DFT results

When BiCl3 [Immm] is calculated with r2SCAN+D4, the minimum eigenvalue of the hole effective-mass tensor is 0.20 mₑ, the hole effective mass in the heaviest direction is 10.61 mₑ, the splitting between the top two valence bands at the VBM is 0.94 eV and the average in-plane hole effective mass is 0.38 mₑ. When AcGaO3 [Pm-3m] is calculated with a calculation of effective masses (r2SCAN on HSE06's structure, without spin-orbit coupling), the minimum eigenvalue of the hole effective-mass tensor is 1.30 mₑ, the hole effective mass in the heaviest direction is 1.30 mₑ, the splitting between the top two valence bands at the VBM is 1.04 eV, the minimum CB to CB+1 separation ΔE_min around the CBM is 0.58 eV and the minimum VB1–VB2 splitting over states near the VBM is 0.00 eV. We ran a calculation of effective masses (r2SCAN on HSE06+D3's structure, without spin-orbit coupling) on Cu7Ga11S20 [P222] and found that its minimum eigenvalue of the hole effective-mass tensor is 0.86 mₑ, its splitting between the top two valence bands at the VBM is 0.01 eV, its minimum CB to CB+1 separation ΔE_min around the CBM is 0.41 eV, its minimum VB1–VB2 splitting over states near the VBM is 0.00 eV, its absolute CBM offset between spin channels is 0.00 eV and its energy separation between the VBM and the opposite-spin valence band edge is 0.00 eV. When scheelite-type O4PbW is calculated with a calculation of effective masses (r2SCAN on HSE06's structure, without spin-orbit coupling), the minimum eigenvalue of the hole effective-mass tensor is 1.37 mₑ, the hole effective mass in the heaviest direction is 3.61 mₑ, the splitting between the top two valence bands at the VBM is 0.60 eV, the minimum CB to CB+1 separation ΔE_min around the CBM is 0.36 eV and the minimum VB1–VB2 splitting over states near the VBM is 0.20 eV. When InAsO4 [I-4] is calculated with a calculation of effective masses (r2SCAN on HSE06's structure, without spin-orbit coupling), the minimum eigenvalue of the hole effective-mass tensor is 8.40 mₑ, the hole effective mass in the heaviest direction is 18.03 mₑ, the splitting between the top two valence bands at the VBM is 0.26 eV, the smallest r2SCAN-calculated vertical energy difference between the electron band and the next band near the CB edge is 4.95 eV and the minimum VB1–VB2 splitting over states near the VBM is 0.00 eV. We ran a calculation of effective masses (r2SCAN on HSE06's structure, without spin-orbit coupling) on LaGaTeO6 [P312] and found that its minimum eigenvalue of the hole effective-mass tensor is 3.27 mₑ, its hole effective mass in the heaviest direction is 3.83 mₑ, its splitting between the top two valence bands at the VBM is 0.18 eV, its minimum CB to CB+1 separation ΔE_min around the CBM is 1.33 eV and its minimum VB1–VB2 splitting over states near the VBM is 0.02 eV. When B2C2Mg [Cmce] is calculated with a calculation of effective masses (r2SCAN on HSE06's structure, without spin-orbit coupling), the minimum eigenvalue of the hole effective-mass tensor is 0.38 mₑ, the hole effective mass in the heaviest direction is 12.85 mₑ, the splitting between the top two valence bands at the VBM is 0.03 eV, the minimum CB to CB+1 separation ΔE_min around the CBM is 0.00 eV, the minimum VB1–VB2 splitting over states near the VBM is 0.00 eV and the absolute CBM offset between spin channels is 0.00 eV. When BiI2O2Sb [Pmma] is calculated with r2SCAN+D4, the minimum eigenvalue of the hole effective-mass tensor is 0.59 mₑ, the hole effective mass in the heaviest direction is 20.25 mₑ, the splitting between the top two valence bands at the VBM is 0.04 eV and the average in-plane electron effective mass is 0.22 mₑ.